Calculated properties

bare TiN(100) surface, reaction Mo(MeCp)(CO)2(NO) → Mo(MeCp)(CO)2(NO)* (between the inhibitors; Mo(MeCp)(CO)2(NO) = dicarbonyl(methylcyclopentadienyl)(nitrosyl)molybdenum) at a full inhibitor layer of acetylacetone (enol) (bound by Hacac → C5H7O2* + ½ H2; 3.4 per nm²), less one molecule per cell,, A = 1.78 nm² per cell by r²SCAN+rVV10 (remark: not checked against measurements) -> reaction energy (from the separated reactants to the adsorbed products) -2.00 eV
ZrO₂ glass, reaction Zr-O + H2O → Zr-OH + H-O of one molecule with one Zr-O bond, one site picked for a low-lying product, d(Zr–O) = 1.96 Å, ∠Zr–O–Zr = 146°, attacked Zr bound to 6 O, leaving O to 2 Zr by PBE0-D3(BJ) on r²SCAN+rVV10 geometries (remark: the same calculation in r2SCAN+rVV10 missed its lab check on reaction energies; a learned potential made the glass; other bonds change too; the search is unsure in glasses with a metal; the attacked bond doesn't fully break) -> reaction energy (from the free gas and the empty glass, negative if favourable) -1.09 eV
dissociation step Al(CH₃)(a) → Al(a) + CH₃(a) on molybdenum (111) by r²SCAN+rVV10//rev-vdW-DF2 (remark: this method puts whole depositions too far uphill) -> reaction energy (each species adsorbed separately) -0.26 eV
reaction Pt(MeCp)(CH3)3* → Pt(CH3)3* + (MeCp)* on Si-terminated PtSi(011) (axes b < a < c) by optB88-vdW//rev-vdW-DF2 (remark: this method puts whole depositions too far uphill) -> reaction energy (each species adsorbed separately) -1.79 eV
loss of one H atom from adsorbed SiH₂I to the surface, forming SiHI* and H*, on Si-terminated WSi₂(112) in the tetragonal phase by rev-vdW-DF2 (remark: not checked against measurements) -> reaction energy (each species adsorbed separately) -0.46 eV
the reaction Rh(EtCp)(CO)* → Rh(CO)* + (EtCp)* on Rh(111) by optB88-vdW//rev-vdW-DF2 (remark: this method puts whole depositions too far uphill) -> reaction energy (each species adsorbed separately) 0.06 eV
reaction Ni(CH3C(O)CHC(CH2)O)(acac)* → Ni(acac)* + CH3C(O)CHC(CH2)O* on Si-terminated NiSi2(111), acac: acetylacetonate by RPBE//rev-vdW-DF2 (remark: this method puts whole depositions too far uphill) -> reaction energy (each species adsorbed separately) -0.88 eV
Ru(0001) at a terrace loading of 4.0 Cl/nm², etch step *RuO + *Cl → RuOCl(g) (the Ru is an adatom, and takes Cl from the terrace), surface area of 1.01 nm² per cell by r²SCAN+rVV10 (remark: not checked against measurements; a structure isn't fully relaxed) -> reaction energy (to the adsorbed product in its lowest form found) -0.56 eV